Calculated properties

Task: estimate the DFT (r2SCAN) result for K<sub>6</sub>CdO<sub>4</sub> [P6<sub>3</sub>mc].
Answer: elastic stiffness C11 62.2 GPa, elastic stiffness C12 31.0 GPa, elastic stiffness C13 25.0 GPa, elastic stiffness C33 64.3 GPa and elastic stiffness C44 17.6 GPa

Q: What does r2SCAN+rVV10 and r2SCAN give for Ge(BF4)2 [C2]?
A: The elastic stiffness C46 is -0.3 GPa.

Q: What does DFT (r2SCAN) give for Mg<sub>2</sub>SnGeN<sub>4</sub> [Pmn2<sub>1</sub>]?
A: The elastic stiffness C44 is 77.5 GPa, the elastic stiffness C55 is 68.3 GPa and the elastic stiffness C66 is 63.8 GPa.

Q: What does DFT (r2SCAN) give for Cu<sub>2</sub>BeSnS<sub>4</sub> [I-42m]?
A: The elastic stiffness C11 is 114 GPa, the elastic stiffness C12 is 70.2 GPa, the elastic stiffness C13 is 65.5 GPa, the elastic stiffness C33 is 114 GPa, the elastic stiffness C44 is 49.4 GPa and the elastic stiffness C66 is 53.1 GPa.

Task: estimate the r2SCAN+U and HSE06 result for Mg3Fe2O7 [Cmc21].
Answer: elastic stiffness C44 63.7 GPa, elastic stiffness C55 70.5 GPa and elastic stiffness C66 80.5 GPa

Q: What does DFT (r2SCAN) give for Cu2GaBSe4 [I-4]?
A: The elastic stiffness C16 is -1.1 GPa.

Task: estimate the r2SCAN+U and HSE06 result for CuFeAlO<sub>4</sub> [P2<sub>1</sub>].
Answer: elastic stiffness C11 352 GPa, elastic stiffness C12 161 GPa, elastic stiffness C13 118 GPa, elastic stiffness C22 211 GPa, elastic stiffness C23 204 GPa and elastic stiffness C33 306 GPa

Q: What does r2SCAN+rVV10 and r2SCAN give for Cu2WTe4 [P-42m]?
A: The elastic stiffness C11 is 69.1 GPa, the elastic stiffness C12 is 15.9 GPa, the elastic stiffness C13 is 10.3 GPa, the elastic stiffness C33 is 31.1 GPa, the elastic stiffness C44 is 9.8 GPa and the elastic stiffness C66 is 21.8 GPa.